alpha-quartz SiO2 (space group P3221), Re on Si's site, in its lowest form at each charge; DFT (r2SCAN) (remark: not checked against measurements); double donor level (2+/+) above Ev: 0.93 eV; shift per unit pressure of the (+2/+1) defect level measured from the valence band edge, ET − EV: 38 meV/GPa; pressure coefficient of the energy separation from the (+2/+1) level up to the CBM: 56 meV/GPa
β-Si3N4 (space group P63/m), interstitial Pd; hybrid DFT (HSE06) (remark: a lower state may be missing; less sure for a partly filled d or f shell; the host's gap may be too narrow; this method missed its lab check); double donor level (2+/+) above Ev: 0.35 eV; double donor level (2+/+) below Ec: 5.42 eV; donor level (+/0) above Ev: 1.75 eV; donor level (+/0) below Ec: 4.02 eV; transition level (0/2−) above Ev: 5.10 eV; transition level (0/2−) below Ec: 0.67 eV
vacancy on the Mo sublattice paired with a neighbouring H adatom in free-standing monolayer 2H-MoS2; r2SCAN+rVV10 + spin-orbit coupling (remark: such values missed their lab check); double acceptor level (−/2−) above Ev: 2.00 eV; double acceptor level (−/2−) below Ec: -0.27 eV; position of the -1/-2 defect transition level relative to E_vac: -4.13 eV
lead zirconate titanate 50/50 (space group R3m), Al_Ti center; hybrid DFT (HSE06) (remark: a lower state may be missing; the host's gap is unsure; not checked against measurements); transition level (+/−) above Ev: 0.22 eV; transition level (+/−) below Ec: 3.70 eV
substitutional O2 at the S site in a freestanding GaS monolayer; r2SCAN+rVV10 (remark: such values missed their lab check); acceptor level (0/−) above Ev: 3.05 eV; acceptor level (0/−) below Ec: -0.24 eV; position of the 0/-1 defect transition level relative to E_vac: -3.45 eV
substitutional nitrogen on the chlorine sublattice of an unsupported β-ZrNCl monolayer; rev-vdW-DF2 (remark: one charge is never the lowest in HSE06 (negative U); such values missed their lab check); acceptor level (0/−) above Ev: 1.68 eV; acceptor level (0/−) below Ec: 0.23 eV; position of the 0/-1 defect transition level relative to E_vac: -5.20 eV; double acceptor level (−/2−) above Ev: 1.16 eV; double acceptor level (−/2−) below Ec: 0.75 eV; position of the -1/-2 defect transition level relative to E_vac: -5.71 eV
S-site P in free-standing 1T-ZrS2 single layer; r2SCAN+rVV10 + spin-orbit coupling (remark: such values missed their lab check); double donor level (2+/+) above Ev: 0.08 eV; double donor level (2+/+) below Ec: 1.41 eV; position of the +2/+1 defect transition level relative to E_vac: -6.67 eV; transition level (+/−) above Ev: 0.49 eV; transition level (+/−) below Ec: 1.00 eV; position of the +1/-1 defect transition level relative to E_vac: -6.27 eV
sapphire (aluminium oxide), Ir_Al center, net spin moment: 1 μB for charge +1, 0 μB for charge 0; hybrid DFT (HSE06); donor level (+/0) above Ev: 2.38 eV; donor level (+/0) below Ec: 5.73 eV
diamond cubic Si (space group Fd-3m), Al on Si's site next to interstitial Ni, in its lowest form at each charge; hybrid DFT (HSE06); acceptor level (0/−) above Ev: 0.71 eV; shift per unit pressure of the (0/-1) defect level measured from the valence band edge, ET − EV: -15 meV/GPa; pressure coefficient of the energy separation from the (0/-1) level up to the CBM: -2 meV/GPa
free-standing 2H-MoTe2 monolayer with Ti at the Mo site; r2SCAN+rVV10 + spin-orbit coupling (remark: its spin or shape changed in this method; such values missed their lab check); donor level (+/0) above Ev: -0.23 eV; donor level (+/0) below Ec: 1.27 eV; position of the +1/0 defect transition level relative to E_vac: -5.17 eV; acceptor level (0/−) above Ev: 0.38 eV; acceptor level (0/−) below Ec: 0.65 eV; position of the 0/-1 defect transition level relative to E_vac: -4.56 eV
1T-hafnium disulphide, Ta_i center; r2SCAN+rVV10 with HSE06 band edges (remark: a lower state may be missing; not converged with the cell's size; spin-orbit coupling matters here, and is left out; less sure for a partly filled d or f shell; a charge may not be stable); transition level (4+/3+) above Ev: 0.59 eV; transition level (4+/3+) below Ec: 1.26 eV
hexagonal moly disilicide, W_i center; r2SCAN with HSE06 band edges (remark: an unsure finite-size correction; a lower state may be missing; spin-orbit coupling matters here, and is left out; less sure for a partly filled d or f shell; a charge may not be stable; this method missed its lab check); transition level (2+/0) above Ev: 0.25 eV; transition level (2+/0) below Ec: 0.29 eV
zinc-blende GeSi (space group F-43m), Re on Si's site; DD-RSH-CAM (remark: spin-orbit coupling matters here, and is left out; less sure for a partly filled d or f shell); acceptor level (0/−) above Ev: 0.38 eV; acceptor level (0/−) below Ec: 0.63 eV
boron nitride (space group F-43m), W_i center; hybrid DFT (HSE06) (remark: a lower state may be missing; not converged with the cell's size; spin-orbit coupling matters here, and is left out; less sure for a partly filled d or f shell; the host's gap may be too narrow; this method missed its lab check); transition level (0/2−) above Ev: 5.44 eV; transition level (0/2−) below Ec: 0.35 eV
cubic strontium titanium oxide, Ge_Sr center; r2SCAN with HSE06 band edges (remark: the host's gap is unsure); transition level (2+/0) above Ev: 2.04 eV; transition level (2+/0) below Ec: 1.29 eV
YAG (yttrium aluminum garnet) (space group Ia-3d), Ru_Al center, site 16a, first coordination shell 6 × O, average site–O distance 1.92 Å; hybrid DFT (HSE06) (remark: less sure for a partly filled d or f shell; the host's gap may be too narrow); double donor level (2+/+) above Ev: 1.62 eV; double donor level (2+/+) below Ec: 4.67 eV; donor level (+/0) above Ev: 2.96 eV; donor level (+/0) below Ec: 3.33 eV; acceptor level (0/−) above Ev: 4.38 eV; acceptor level (0/−) below Ec: 1.92 eV
monoclinic hafnium dioxide (space group P21/c), W_Hf-V_O, most favourable atomic arrangement for each defect charge; DD-r2SCAN (remark: not checked against measurements); donor level (+/0) above Ev: 4.10 eV; shift per unit pressure of the (+1/0) defect level measured from the valence band edge, ET − EV: 11 meV/GPa; pressure coefficient of the energy separation from the (+1/0) level up to the CBM: -3 meV/GPa
S at the Mo site of a free-standing 2H-phase Janus MoSSe monolayer; hybrid DFT (HSE06) (remark: an unsure charge correction; such values missed their lab check); double acceptor level (−/2−) above Ev: 2.53 eV; double acceptor level (−/2−) below Ec: -0.43 eV; position of the -1/-2 defect transition level relative to E_vac: -3.53 eV
Au substitutional at the Se site of freestanding single-layer InSe; rev-vdW-DF2 (remark: such values missed their lab check); acceptor level (0/−) above Ev: 1.70 eV; acceptor level (0/−) below Ec: -0.23 eV; position of the 0/-1 defect transition level relative to E_vac: -4.46 eV
rhombohedral LN (space group R3c), P_Nb center; DD-RSH-CAM; transition level (4+/2+) above Ev: 2.56 eV; transition level (4+/2+) below Ec: 3.74 eV; transition level (2+/0) above Ev: 2.66 eV; transition level (2+/0) below Ec: 3.63 eV
wurtzite GaN (space group P63mc), Ru on Ga's site, net spin 1 μB at charge 0 and 2 μB at charge -1, in a metastable form at charge -1; DFT (r2SCAN) (remark: one charge would lose its carrier to a band; this method missed its lab check); acceptor level (0/−) above Ev: 2.59 eV; acceptor level (0/−) below Ec: -0.22 eV
MgO (space group Fm-3m), Pt on Mg's site, in its lowest form at each charge; hybrid DFT (HSE06) (remark: not checked against measurements); double donor level (2+/+) above Ev: 2.73 eV; shift per unit pressure of the (+2/+1) defect level measured from the valence band edge, ET − EV: 1 meV/GPa; pressure coefficient of the energy separation from the (+2/+1) level up to the CBM: 63 meV/GPa
indium gallium zinc oxide (space group P2/m), N_O-N_O, cations ordered, energetically most favourable configuration at each charge; hybrid DFT (HSE06) (remark: its two charges lie on unlike sites or axes; not checked against measurements); transition level (+/−) above Ev: 2.19 eV; shift per unit pressure of the (+1/-1) defect level measured from the valence band edge, ET − EV: -3 meV/GPa; pressure coefficient of the energy separation from the (+1/-1) level up to the CBM: 26 meV/GPa
Hf adatom on a freestanding 2H-WS2 monolayer; r2SCAN+rVV10 (remark: such values missed their lab check); double donor level (2+/+) above Ev: -0.33 eV; double donor level (2+/+) below Ec: 2.30 eV; position of the +2/+1 defect transition level relative to E_vac: -6.28 eV